Ga2Au2AgSr [P-3m1, #164] | r²SCAN | interband imaginary permittivity ε″ at 3 eV: 10 | interband imaginary permittivity ε″ at 5 eV: 4.7
RhMnTi4 [P4/mmm, #123] | r²SCAN | interband imaginary permittivity ε″ at 3 eV: 17 | interband imaginary permittivity ε″ at 5 eV: 10
Ga3PtY3Si2 [P-62m, #189] | r²SCAN | interband imaginary permittivity ε″ at 3 eV: 20 | interband imaginary permittivity ε″ at 5 eV: 9.6
Y4Se3S [Pm-3m, #221] | r²SCAN | interband imaginary permittivity ε″ at 0.5 eV: 4.8 | interband imaginary permittivity ε″ at 0.75 eV: 2.2 | interband imaginary permittivity ε″ at 1 eV: 1.8 | interband imaginary permittivity ε″ at 1.25 eV: 1.6 | interband imaginary permittivity ε″ at 1.5 eV: 1.6 | interband imaginary permittivity ε″ at 2 eV: 1.3
SnRh15Ti4 [P4/mmm, #123] | r²SCAN | interband imaginary permittivity ε″ at 3 eV: 26 | interband imaginary permittivity ε″ at 5 eV: 6.9
Pt2IrRh5 [I4/mmm, #139] | r²SCAN | interband imaginary permittivity ε″ at 3 eV: 15 | interband imaginary permittivity ε″ at 5 eV: 4.0
ZnPt2Y [Pnma, #62] | r²SCAN | interband imaginary permittivity ε″ at 3 eV: 15 | interband imaginary permittivity ε″ at 5 eV: 6.4
Ni3YB2 [P6/mmm, #191] | r²SCAN | interband imaginary permittivity ε″ at 0.5 eV: 61 | interband imaginary permittivity ε″ at 0.75 eV: 29 | interband imaginary permittivity ε″ at 1 eV: 18 | interband imaginary permittivity ε″ at 1.25 eV: 23 | interband imaginary permittivity ε″ at 1.5 eV: 18 | interband imaginary permittivity ε″ at 2 eV: 12
Mg4IrZn2 [R-3m] | r²SCAN | interband imaginary permittivity ε″ at 0.5 eV: 20 | interband imaginary permittivity ε″ at 0.75 eV: 21 | interband imaginary permittivity ε″ at 1 eV: 25 | interband imaginary permittivity ε″ at 1.25 eV: 29 | interband imaginary permittivity ε″ at 1.5 eV: 31 | interband imaginary permittivity ε″ at 2 eV: 27
Au2PtSc5 [Pbam, #55] | r²SCAN | interband imaginary permittivity ε″ at 0.5 eV: 54 | interband imaginary permittivity ε″ at 0.75 eV: 43 | interband imaginary permittivity ε″ at 1 eV: 31 | interband imaginary permittivity ε″ at 1.25 eV: 26 | interband imaginary permittivity ε″ at 1.5 eV: 24 | interband imaginary permittivity ε″ at 2 eV: 15
ZnAg4Ca [Pmma, #51] | r²SCAN | interband imaginary permittivity ε″ at 3 eV: 3.2 | interband imaginary permittivity ε″ at 5 eV: 4.4
Rh2TaZr [Amm2, #38] | r²SCAN | interband imaginary permittivity ε″ at 0.5 eV: 57 | interband imaginary permittivity ε″ at 0.75 eV: 47 | interband imaginary permittivity ε″ at 1 eV: 31 | interband imaginary permittivity ε″ at 1.25 eV: 29 | interband imaginary permittivity ε″ at 1.5 eV: 26 | interband imaginary permittivity ε″ at 2 eV: 23
Pt8LaSrB2 [P6/mmm, #191] | r²SCAN | interband imaginary permittivity ε″ at 3 eV: 15 | interband imaginary permittivity ε″ at 5 eV: 6.6
Al6Zn2Ag3 [R-3m, #166] | r²SCAN | interband imaginary permittivity ε″ at 3 eV: 9.7 | interband imaginary permittivity ε″ at 5 eV: 2.8
La4P2Te [R-3m] | r2SCAN+rVV10 | interband imaginary permittivity ε″ at 3 eV: 7.1 | interband imaginary permittivity ε″ at 5 eV: 7.2
Al2RuTa3C [Fd-3m, #227] | r²SCAN | interband imaginary permittivity ε″ at 3 eV: 14 | interband imaginary permittivity ε″ at 5 eV: 8.5
Al2Ni4La3 [C2/m, #12] | r²SCAN | interband imaginary permittivity ε″ at 0.5 eV: 81 | interband imaginary permittivity ε″ at 0.75 eV: 53 | interband imaginary permittivity ε″ at 1 eV: 35 | interband imaginary permittivity ε″ at 1.25 eV: 29 | interband imaginary permittivity ε″ at 1.5 eV: 25 | interband imaginary permittivity ε″ at 2 eV: 19
Ba2BiS3 [Immm] | r2SCAN+rVV10 | interband imaginary permittivity ε″ at 0.5 eV: 0.00 | interband imaginary permittivity ε″ at 0.75 eV: 0.03 | interband imaginary permittivity ε″ at 1 eV: 0.04 | interband imaginary permittivity ε″ at 1.25 eV: 0.07 | interband imaginary permittivity ε″ at 1.5 eV: 0.47 | interband imaginary permittivity ε″ at 2 eV: 7.6
AgY2Te [Cmcm, #63] | r2SCAN+rVV10 | interband imaginary permittivity ε″ at 0.5 eV: 58 | interband imaginary permittivity ε″ at 0.75 eV: 33 | interband imaginary permittivity ε″ at 1 eV: 22 | interband imaginary permittivity ε″ at 1.25 eV: 19 | interband imaginary permittivity ε″ at 1.5 eV: 13 | interband imaginary permittivity ε″ at 2 eV: 6.8
Zn3PtHf4 [Pmm2, #25] | r²SCAN | interband imaginary permittivity ε″ at 0.5 eV: 85 | interband imaginary permittivity ε″ at 0.75 eV: 60 | interband imaginary permittivity ε″ at 1 eV: 41 | interband imaginary permittivity ε″ at 1.25 eV: 28 | interband imaginary permittivity ε″ at 1.5 eV: 22 | interband imaginary permittivity ε″ at 2 eV: 12
AuLaCaGe [F-43m, #216] | r²SCAN | interband imaginary permittivity ε″ at 3 eV: 8.2 | interband imaginary permittivity ε″ at 5 eV: 5.8
TbIr2Ge2 [P4/nmm] | r²SCAN | interband imaginary permittivity ε″ at 3 eV: 11 | interband imaginary permittivity ε″ at 5 eV: 8.4
Ba2Pd6GaAs [R-3m] | r²SCAN | interband imaginary permittivity ε″ at 3 eV: 9.8 | interband imaginary permittivity ε″ at 5 eV: 4.9
Zr5MoRh4 [P4/mmm] | r²SCAN | interband imaginary permittivity ε″ at 3 eV: 14 | interband imaginary permittivity ε″ at 5 eV: 13
Rh3UB [Pm-3m, #221] | r²SCAN | interband imaginary permittivity ε″ at 0.5 eV: 27 | interband imaginary permittivity ε″ at 0.75 eV: 13 | interband imaginary permittivity ε″ at 1 eV: 14 | interband imaginary permittivity ε″ at 1.25 eV: 19 | interband imaginary permittivity ε″ at 1.5 eV: 28 | interband imaginary permittivity ε″ at 2 eV: 22
Pd3Pb2Se2 [R-3m] | r²SCAN | interband imaginary permittivity ε″ at 0.5 eV: 43 | interband imaginary permittivity ε″ at 0.75 eV: 28 | interband imaginary permittivity ε″ at 1 eV: 24 | interband imaginary permittivity ε″ at 1.25 eV: 21 | interband imaginary permittivity ε″ at 1.5 eV: 21 | interband imaginary permittivity ε″ at 2 eV: 17
Pt2B [P21/c, #14] | r²SCAN | interband imaginary permittivity ε″ at 3 eV: 11 | interband imaginary permittivity ε″ at 5 eV: 9.2
GaNiCaSr [R3m, #160] | r2SCAN+rVV10 | interband imaginary permittivity ε″ at 3 eV: 4.2 | interband imaginary permittivity ε″ at 5 eV: 2.5
Bi2Sc4PSe [P2/m, #10] | r²SCAN | interband imaginary permittivity ε″ at 3 eV: 12 | interband imaginary permittivity ε″ at 5 eV: 8.6
CaNb2Rh3 [P4/mmm] | r²SCAN | interband imaginary permittivity ε″ at 0.5 eV: 66 | interband imaginary permittivity ε″ at 0.75 eV: 61 | interband imaginary permittivity ε″ at 1 eV: 46 | interband imaginary permittivity ε″ at 1.25 eV: 27 | interband imaginary permittivity ε″ at 1.5 eV: 19 | interband imaginary permittivity ε″ at 2 eV: 18
Ni3Tm2B6 [Cmmm, #65] | r²SCAN | interband imaginary permittivity ε″ at 0.5 eV: 45 | interband imaginary permittivity ε″ at 0.75 eV: 36 | interband imaginary permittivity ε″ at 1 eV: 33 | interband imaginary permittivity ε″ at 1.25 eV: 35 | interband imaginary permittivity ε″ at 1.5 eV: 30 | interband imaginary permittivity ε″ at 2 eV: 18
Ir5Ni5La2 [Pmmm, #47] | r²SCAN | interband imaginary permittivity ε″ at 3 eV: 13 | interband imaginary permittivity ε″ at 5 eV: 6.8